DFT results

Within PBE0, a substitutional Mg impurity at the Si site paired with a substitutional Mg impurity at the Si site in β-silicon nitride (remark: the host may rearrange around Mg_Si–Mg_Si(0)) is found to have a pair binding energy (positive = bound) for Mg_Si⁰ + Mg_Si⁰ ⇌ (Mg_Si-Mg_Si)⁰ of 1.83 eV.

Within PBE0, a substitutional Ca impurity at the Al site paired with a substitutional Zn impurity at the Al site in corundum (alumina) (remark: the host may rearrange around Ca_Al–Zn_Al(+1)) is found to have a donor level (+/0) above E_v of 1.26 eV.

H in an interstitial position in Mg₂SeO₃F₂ (Pnma) was studied in r2SCAN with HSE06 band edges, where its free-to-bound emission linewidth at 300 K (electron capture in charge state +1) equals 0.95 eV.

Within r2SCAN+rVV10, the (100) BiPb₃Pt surface (P4₂/mnm) (outermost layer Pb, subsurface Bi and Pb) is found to have a change in distance of the outermost Pb atoms from the slab midplane on relaxation of -0.21 Å.

An O vacancy defect in Ca₂Ge₃O₈ (C2/m) (8j site at (0.1, 0.22, 0.89), most favorable growth conditions for the defect) was studied in r2SCAN with HSE06 band edges (remark: further charges may be stable), where its defect formation energy at the valence band maximum (q = +2) equals -3.81 eV, its defect formation energy at the valence band maximum (q = +1) equals -0.78 eV and its defect formation energy at the valence band maximum (q = 0) equals 1.91 eV.

the (112̄) PrSO₄Cl surface (P2₁/c) (outermost layer O, subsurface O) was studied in DFT (r2SCAN), where its change in distance of the outermost O atoms from the slab midplane on relaxation equals -0.33 Å.

the (101) SnPt₄Ni₃ surface (I4/mmm) (outermost layer Pt, subsurface Sn) was studied in DFT (r2SCAN), where its E_vac − E_F equals 4.67 eV.

Within hybrid DFT (HSE06), the (011) face of anorpiment (arsenic trisulfide) (outermost layer S, subsurface S, As, As and S, from the bulk band edges) is found to have a CBM depth below vacuum of 3.83 eV.

Within DD-RSH-CAM, a Mg self-interstitial in wolframite-type magnesium molybdate (remark: further charges may be stable) is found to have a double donor level (2+/+) above E_v of 3.59 eV, a double donor level (2+/+) below E_c of 1.46 eV, a donor level (+/0) above E_v of 3.95 eV and a donor level (+/0) below E_c of 1.10 eV.

Within r2SCAN+U, the (021) surface of MnSc2TeO8 (Cmmm) (ending in half a plane of O over half a plane of TeO2, half a plane of O and Sc, from the bulk band edges) is found to have a CBM depth below vacuum of 5.75 eV.

the (101) Al₈Cr₄Dy surface (I4/mmm) (outermost layer DyCr₂Al₂, subsurface Al) was studied in DFT (r2SCAN), where its E_vac − E_F equals 3.90 eV.

Within DFT (r2SCAN), the (100) Ga₂NiZr surface (I4mm) (outermost layer ZrNi, subsurface 2 Zr) is found to have a γ_surf of 1.69 J/m2.